First-principles data

## CsNbOF4 (space group P4)
HSE06 results
computed band gap E$_g$: 6.46 eV

## Cs2TeI4 (space group P4/mmm)
HSE06 results
computed band gap E$_g$: 1.95 eV

## α″-Fe$_8$N
r²SCAN results
computed band gap E$_g$: 0.00 eV

## AgScMo2O8 (space group P-3m1)
DD-r²SCANH with spin-orbit coupling results
computed band gap E$_g$: 5.59 eV

## rhombohedral Sr$_3$(AsO$_4$)$_2$ (space group R$\bar{3}$m)
HSE06 results
computed band gap E$_g$: 6.15 eV

## cubic Ta$_7$Ga (space group Pm$\bar{3}$)
PBEsol results
computed band gap E$_g$: 0.00 eV

## monoclinic KTh$_2$V$_3$O$_{12}$ (space group C2/c)
an optimally tuned hybrid with spin-orbit coupling results
computed band gap E$_g$: 5.10 eV

## cubic YIrH$_3$ (space group Pm$\bar{3}$m)
PBEsol results
computed band gap E$_g$: 0.00 eV